Simulation summary

single Mo atom on freestanding pristine monolayer 1H-MoSe$_{2}$, at the global minimum of the potential energy surface by r2SCAN+rVV10 (remark: a lower state that displaces an atom of the sheet isn't counted) → atom–sheet distance, measured from the sheet's mid-plane 0.00 Å, Mo Bader charge 0.91 e, Hirshfeld spin population of Mo, N↑ − N↓ 0.00 μB, total spin moment M$_{tot}$ 0 μB, shortest Mo–Se interatomic distance 2.49 Å, d$_{min}$(Mo-Mo) 2.53 Å